Formula, Space group, Case, Theory, Remark, Result
YN, -, "(001) film, about 12 Å thick, with Lu for the outermost Y", PBE, -, conduction band minimum below the vacuum level 3.51 eV
PbSn2Ge3Se6, -, atomically thin sheet, HSE06, doubtful, conduction band minimum below the vacuum level 3.51 eV
PbSnSe2, -, atomically thin sheet, r²SCAN, doubtful: it includes the strain energy of another functional's geometry, formation energy from the elements -0.48 eV per atom
TaVSe4, "P-6m2, hexagonal", "neutral Se vacancy (Vac_Se) (next to 3 V), biaxial ε_∥ = -0.8% on (0001), 24 atoms/cell", PBE+D3(BJ), -, D(E) averaged from about 0.4 eV below to about 0.4 eV above E_F 0.597 states/eV per atom
Be3PAs, "Pmm2, orthorhombic", -, PBE, -, computed bandgap energy 0.30 eV
In2TeSe, "P63mc, hexagonal", -, r²SCAN, doubtful: it includes the strain energy of another functional's geometry, formation energy from the elements -0.55 eV per atom
beta-Ge3N4, P63/m, "neutral Li interstitial, 28-atom cell", PBEsol, -, maximum host-atom displacement 0.150 Å
BN, F-43m, "(110) surface, 9.0 Å film", MACE-MPA-0 (machine-learned potential), -, γ_surf 2.88 J m-2
O3-RhNaO2 (11-20) surface, -, film thickness 7.8 Å, PBEsol, -, γ_surf 1.92 J m-2
Sn2Ge3, Cm, "As substituting for Ge (site 6 of 6), 1 in 18", PBEsol, -, D(E) averaged from about 0.4 eV below to about 0.4 eV above E_F 0.134 states/eV per atom
PbFI, -, "Au substituting for Pb in a sheet, under +1.5% of biaxial strain in its plane, 1 in 8", HSE06, doubtful, work function Φ 5.79 eV
gallium(II) selenide, -, "Br substituting for Se (Br_Se) in a sheet, 1/18 substitution", PBE, -, ΔE_sub 1.14 eV
PtHfSe4, "P-3m1, trigonal", "P substituting for Se (P_Se) (next to 3 Pt), 1/16 substitution", r²SCAN+rVV10, -, D(E) averaged from about 0.4 eV below to about 0.4 eV above E_F 0.192 states/eV per atom
Co4NbTi, "F-43m, cubic", -, MS2, -, D(E) averaged from about 0.4 eV below to about 0.4 eV above E_F 1.325 states/eV per atom
Au8Pd4In3Bi, I4/mmm, -, PET-MAD-S 1.6 (machine-learned potential), -, formation energy from the elements -0.23 eV per atom
Sn2Ti2S4Te3Se, -, atomically thin sheet, MACE-MPA-0 (machine-learned potential), -, formation energy from the elements -0.66 eV per atom
SrPtAs, P63/mmc, "(11-20) surface, 6.5 Å film", revPBE, -, work function Φ 3.18 eV
Ge2Si3, "Cm, monoclinic", "B substituting for Si (B_Si) (site 3 of 6), 1/18 substitution", PBEsol, -, computed largest E_g near the Fermi energy 0.350 eV; computed energy of the lowest unoccupied state relative to the highest occupied state 0.000 eV
Ag3Sb (100) surface, "Pmmn, orthorhombic", film thickness 9.8 Å, PBE, -, γ_surf 0.47 J m-2
CaSnGeO5, C2/c, -, LDA, -, CBM effective mass 0.35 mₑ
BiSbSe3, -, atomically thin sheet, PBE, -, valence band maximum below the vacuum level 5.63 eV
Cd2Zn2PbGeO8, Pmm2, -, PBE, -, ω_max(Γ) of the simulation cell 667.5 cm⁻¹
tetragonal caesium bifluoride, "I4/mcm, tetragonal", "neutral H vacancy (V_H), cell size N_atoms = 32", HSE06@PBE, -, computed largest E_g near the Fermi energy 4.203 eV; computed energy of the lowest unoccupied state relative to the highest occupied state 4.201 eV; total spin moment per cell 1 μB; max. atomic spin moment m_s 0.376 μB
MoTaCN, "P3m1, trigonal", -, PET-OMat-S (machine-learned potential), -, volume 10.8 A^3/atom
delafossite silver aluminum oxide (11-20) surface, "R-3m, rhombohedral", film thickness 5.8 Å, PBEsol, -, conduction band minimum below the vacuum level 4.14 eV
Ga4As3N, "P-43m, cubic", -, LDA, doubtful, D(E) averaged from about 0.4 eV below to about 0.4 eV above E_F 0.106 states/eV per atom
ZrTiNbN3, Imm2, -, PET-OMAD-S (machine-learned potential), -, volume 10.6 A^3/atom
bismuth(I) chloride, "C2/m, monoclinic", -, r²SCAN+D3(BJ), -, unit cell dimension a 12.79 Å; lattice parameter b 4.166 Å; unit-cell parameter c 9.996 Å
Al2CuMg, "Cmcm, orthorhombic", -, PW91, -, D(E) averaged from about 0.2 eV below to about 0.2 eV above E_F 0.275 states/eV per atom
NbScB2, "Pmn21, orthorhombic", -, MACE-MPA-0 (machine-learned potential), -, formation energy from the elements -0.65 eV per atom
TiMoTe4, P-6m2, "Sb substituting for Mo, 1 in 4", rev-vdW-DF2, -, D(E) averaged from about 0.4 eV below to about 0.4 eV above E_F 0.673 states/eV per atom
Nb2S5, C2, "(100) surface, 11.7 Å film", PBE, -, conduction band minimum below the vacuum level 5.59 eV